- KPO₂F₂ [Pnma], point defect Si_P, 1 in every 4 substituted: PBEsol+D3(BJ) (remark: doubtful: it includes the strain energy of another functional's geometry) substitutional energy 0.90 eV
- TaRu₆Ga₅ (010) [Cmmm], t_film = 6.4 Å: r²SCAN workfunction 4.62 eV
- K₂TiAs₂ [Ibam], point defect In_Ti, 1 in every 6 substituted: r²SCAN lattice constant a 7.287 Å, unit-cell parameter b 13.42 Å, c-axis length 6.468 Å, ⟨dNN⟩ (dopant site, 4-fold coordination) 2.664 Å, relative change in volume per atom 0.678 %
- Hf₂CuGa [Fm3̄m]: r2SCAN-L formation energy per atom -0.27 eV atom⁻¹
- VCu₂ (110) [I4/mmm], t_film = 8.8 Å: GGA-PBEsol calculated VBM–CBM gap 0.00 eV
- Y3PdAg2 [P4/mmm]: GGA-PBEsol (remark: without LO-TO splitting) highest phonon wavenumber at q = 0 (without LO–TO splitting) 165 1/cm
- B19 MoRh (001), t_film = 19.1 Å: HSE calculated VBM–CBM gap 0.00 eV [measured: bulk MoRh (phase not stated): band gap 0 eV (a metal, no gap)]
- SrYSe2F [P4/nmm], (100) surface, 4.1 Å film: HSE EA 3.26 eV
- InSiTe₃, free-standing 2D crystal: HSEsol E_vac − E_VBM 5.72 eV
- Pt₂Te [C2/m], point defect Pb_Pt (8-fold site), 1 in every 24 substituted: MGGAC density of states within about 0.4 eV of the Fermi energy 0.411 states/eV per atom
- TaPdZn₂ (110) [P4/mmm], t_film = 10.1 Å: HSE (remark: doubtful: it includes the strain energy of another functional's geometry) surface formation energy 1.83 J/m^2
- MgCu2SnSe4 [Pmn21]: r2SCAN+rVV10 formation energy per atom -0.60 eV atom⁻¹
- Rb2TeCl6 [I4/m], In substituting for Te, 1 in 4: r²SCAN (remark: doubtful: the moment doesn't fit the electron count, so bands are partly filled on this k-mesh) total magnetization of the cell 0.747 μB, largest local spin magnetic moment μ_spin 0.046 μB
- IrCo₄Pt [P3̄m1]: PET-OMat-S (machine-learned potential) formation energy per atom 0.03 eV atom⁻¹
- Sn₅SiN₈ [Pm]: HSE CBM effective mass 0.20 mₑ
- Zn₂SnSe₄ [P4̄2m], point defect Znᵢ×, 28-atom supercell, referenced to the pure elements: MACE-MPA-0 (machine-learned potential) (remark: doubtful) E_f -0.73 eV